PET-OMAD-S (machine-learned potential) run on C15 ScAl2 (space group Fd-3m), +1.5% [111] uniaxial strain finished: energy relative to the unstrained cell = 1.608 meV/atom, uniaxial stress, positive in tension = 1.970 GPa
rev-vdW-DF2 run on GeBi2Sb2Te7 (space group P-3m1), (0001) plane strained biaxially by -0.5% finished: energy relative to the unstrained cell = 0.423 meV/atom, mean in-plane stress, positive in tension = -0.341 GPa
PET-MAD-S 1.6 (machine-learned potential) run on ScInN2 (space group P4/mmm), under uniaxial strain of -1.5% in the [100] direction, other dimensions fixed finished: energy relative to the unstrained cell = 3.391 meV/atom, uniaxial stress, positive in tension = -6.127 GPa
PBEsol run on Li8WO6 (space group R-3), +3% biaxial strain in the (0001) plane finished: energy relative to the unstrained cell = 8.892 meV/atom, mean in-plane stress, positive in tension = 5.507 GPa